First-principles data

| Formula | Space group | Case | Method | Deformation potential constant E_1 for electrons [eV] |
|---|---|---|---|---|
| Y2Mo4O15 | P21/c | - | strained cells' levels (r²SCAN, without spin-orbit coupling) | 0.8 |
| orthorhombic KNaAl2Sb8 | Pmn2_1 | temperature: 600, bands: hse06, carriers: electrons, doping: 19 | strained cells' levels (r²SCAN, without spin-orbit coupling) | 3.6 |
| tetragonal LiAuGa2Te4 | I-42m | temperature: 600, bands: hse06, carriers: electrons, doping: 19 | strained cells' levels (r²SCAN, without spin-orbit coupling) | 3.8 |
| spinel cadmium gallate | - | temperature: 300, bands: hse06, carriers: electrons, doping: 19 | strained cells' levels (r²SCAN, without spin-orbit coupling) | 6.0 |